Simulation summary

r²SCAN+rVV10 run on TlC2O2 [C2/m] finished: lowest optic-mode frequency ω_opt,min = 39 cm-1, highest zone-centre phonon wavenumber with the longitudinal-optical (LO) correction = 1798 cm-1, combined spectral width of the hyperbolic regions = 245 cm-1, ω_min of the polar optical modes = 72 cm-1
r²SCAN+rVV10 run on SrTlAs [Pnma] finished: lowest optic-mode frequency ω_opt,min = 32 cm-1, highest zone-centre phonon wavenumber with the longitudinal-optical (LO) correction = 178 cm-1
r²SCAN+rVV10 run on PbSb2O6-type CaSb2O6 [P-31m] finished: lowest optic-mode frequency ω_opt,min = 140 cm-1, highest zone-centre phonon wavenumber with the longitudinal-optical (LO) correction = 713 cm-1, combined spectral width of the hyperbolic regions = 148 cm-1
r²SCAN+rVV10 run on CsCu3S2 [P-3m1] finished: lowest optic-mode frequency ω_opt,min = 66 cm-1, highest zone-centre phonon wavenumber with the longitudinal-optical (LO) correction = 442 cm-1, in-phase vibration frequency of Cs and its periodic replicas = 61 cm-1
r²SCAN+rVV10 run on Tl2SnSb2Se6 [P-3] finished: lowest optic-mode frequency ω_opt,min = 30 cm-1, highest zone-centre phonon wavenumber with the longitudinal-optical (LO) correction = 244 cm-1, in-phase vibration frequency of Tl and its periodic replicas = 44 cm-1
r²SCAN+rVV10 run on α-vanadium(V) oxide finished: lowest optic-mode frequency ω_opt,min = 64 cm-1, highest zone-centre phonon wavenumber with the longitudinal-optical (LO) correction = 1104 cm-1
r²SCAN+rVV10 run on metavanadic acid [Cc] finished: lowest optic-mode frequency ω_opt,min = 69 cm-1, highest zone-centre phonon wavenumber with the longitudinal-optical (LO) correction = 3400 cm-1
r²SCAN+rVV10 run on rubidium calcium bromide [Pnma] finished: lowest optic-mode frequency ω_opt,min = 32 cm-1, highest zone-centre phonon wavenumber with the longitudinal-optical (LO) correction = 249 cm-1, combined spectral width of the hyperbolic regions = 54 cm-1, ω_min of the polar optical modes = 44 cm-1
r²SCAN+rVV10 run on Tl2BeSiTe4 [I-42m] finished: lowest optic-mode frequency ω_opt,min = 19 cm-1, highest zone-centre phonon wavenumber with the longitudinal-optical (LO) correction = 444 cm-1, in-phase vibration frequency of Tl and its periodic replicas = 44 cm-1
r²SCAN+rVV10 run on BeBrCl [C2/m] finished: lowest optic-mode frequency ω_opt,min = 62 cm-1, highest zone-centre phonon wavenumber with the longitudinal-optical (LO) correction = 648 cm-1, combined spectral width of the hyperbolic regions = 167 cm-1, ω_min of the polar optical modes = 464 cm-1
r²SCAN+rVV10 run on NaGeP [R3m] finished: lowest optic-mode frequency ω_opt,min = 105 cm-1, highest zone-centre phonon wavenumber with the longitudinal-optical (LO) correction = 377 cm-1, in-phase vibration frequency of Na and its periodic replicas = 126 cm-1
r²SCAN+rVV10 run on monoclinic cesium hexabromobismuthate(III) finished: lowest optic-mode frequency ω_opt,min = -12 cm-1, highest phonon frequency = 171 cm-1
r²SCAN+rVV10 run on TeO2 [P21] finished: lowest optic-mode frequency ω_opt,min = 40 cm-1, highest zone-centre phonon wavenumber with the longitudinal-optical (LO) correction = 756 cm-1, combined spectral width of the hyperbolic regions = 417 cm-1
r²SCAN+rVV10 run on Hg(SCN)Cl [Pnma] finished: lowest optic-mode frequency ω_opt,min = 23 cm-1, highest zone-centre phonon wavenumber with the longitudinal-optical (LO) correction = 2149 cm-1, combined spectral width of the hyperbolic regions = 136 cm-1, ω_min of the polar optical modes = 30 cm-1
r²SCAN+rVV10 run on K2PdTe2 [Immm] finished: lowest optic-mode frequency ω_opt,min = 49 cm-1, highest zone-centre phonon wavenumber with the longitudinal-optical (LO) correction = 204 cm-1
r²SCAN+rVV10 run on calcium metaniobate [C2/m] finished: lowest optic-mode frequency ω_opt,min = 146 cm-1, highest zone-centre phonon wavenumber with the longitudinal-optical (LO) correction = 900 cm-1, combined spectral width of the hyperbolic regions = 597 cm-1
r²SCAN+rVV10 run on Tl2PdAs2Se6 [P-3] finished: lowest optic-mode frequency ω_opt,min = 33 cm-1, highest zone-centre phonon wavenumber with the longitudinal-optical (LO) correction = 273 cm-1
r²SCAN+rVV10 run on CaPbPoTe [P4/mmm] finished: lowest optic-mode frequency ω_opt,min = 20 cm-1, highest zone-centre phonon wavenumber with the longitudinal-optical (LO) correction = 177 cm-1
r²SCAN+rVV10 run on AcScO3 [R3m] finished: lowest optic-mode frequency ω_opt,min = 120 cm-1, highest zone-centre phonon wavenumber with the longitudinal-optical (LO) correction = 692 cm-1, combined spectral width of the hyperbolic regions = 348 cm-1, ω_min of the polar optical modes = 166 cm-1
r²SCAN+rVV10 run on TlCa2BiTe4 [Cmmm] finished: lowest optic-mode frequency ω_opt,min = 38 cm-1, highest zone-centre phonon wavenumber with the longitudinal-optical (LO) correction = 189 cm-1
r²SCAN+rVV10 run on Ra2SrCl6 [P-3m1] finished: lowest optic-mode frequency ω_opt,min = 37 cm-1, highest phonon frequency = 221 cm-1
r²SCAN+rVV10 run on RbSrCl3 [R-3] finished: lowest optic-mode frequency ω_opt,min = 51 cm-1, highest phonon frequency = 235 cm-1
r²SCAN+rVV10 run on ZrV2O6F2 [C2/m] finished: lowest optic-mode frequency ω_opt,min = 49 cm-1, highest zone-centre phonon wavenumber with the longitudinal-optical (LO) correction = 1046 cm-1
r²SCAN+rVV10 run on rhombohedral sodium azide finished: lowest optic-mode frequency ω_opt,min = 126 cm-1, highest zone-centre phonon wavenumber with the longitudinal-optical (LO) correction = 2277 cm-1, in-phase vibration frequency of Na and its periodic replicas = 195 cm-1
r²SCAN+rVV10 run on sodium cyanamide [C2/m] finished: lowest optic-mode frequency ω_opt,min = 138 cm-1, highest zone-centre phonon wavenumber with the longitudinal-optical (LO) correction = 2152 cm-1, combined spectral width of the hyperbolic regions = 169 cm-1
r²SCAN+D4 run on zirconium trichloride [C2/m] finished: lowest optic-mode frequency ω_opt,min = 76 cm-1, highest zone-centre phonon wavenumber with the longitudinal-optical (LO) correction = 365 cm-1, combined spectral width of the hyperbolic regions = 118 cm-1, ω_min of the polar optical modes = 88 cm-1
r²SCAN+rVV10 run on NaNbB2O6 [Cc] finished: lowest optic-mode frequency ω_opt,min = 77 cm-1, highest zone-centre phonon wavenumber with the longitudinal-optical (LO) correction = 1487 cm-1, combined spectral width of the hyperbolic regions = 756 cm-1, ω_min of the polar optical modes = 99 cm-1
r²SCAN+rVV10 run on AlC2N3Te [Pmmn] finished: lowest optic-mode frequency ω_opt,min = 26 cm-1, highest zone-centre phonon wavenumber with the longitudinal-optical (LO) correction = 2355 cm-1, combined spectral width of the hyperbolic regions = 273 cm-1, ω_min of the polar optical modes = 56 cm-1
r²SCAN+rVV10 run on NaTaO3 [R3m] finished: lowest optic-mode frequency ω_opt,min = 51 cm-1, highest zone-centre phonon wavenumber with the longitudinal-optical (LO) correction = 886 cm-1, Na Einstein frequency (other atoms held fixed) = 125 cm-1
r²SCAN+rVV10 run on lead(II) iodide [P-62m] finished: lowest optic-mode frequency ω_opt,min = -41 cm-1, highest phonon frequency = 120 cm-1
r²SCAN+rVV10 run on PbGeBr2Cl2 [P1] finished: lowest optic-mode frequency ω_opt,min = 33 cm-1, highest zone-centre phonon wavenumber with the longitudinal-optical (LO) correction = 272 cm-1, combined spectral width of the hyperbolic regions = 165 cm-1, ω_min of the polar optical modes = 43 cm-1
r²SCAN+rVV10 run on KF3 [R-3m] finished: lowest optic-mode frequency ω_opt,min = 146 cm-1, highest zone-centre phonon wavenumber with the longitudinal-optical (LO) correction = 652 cm-1, combined spectral width of the hyperbolic regions = 294 cm-1